DFT results

[HSE12s] Ca2ZrSnN4 [P2/m, monoclinic] (remark: without LO-TO splitting): top optical phonon = 651 cm⁻¹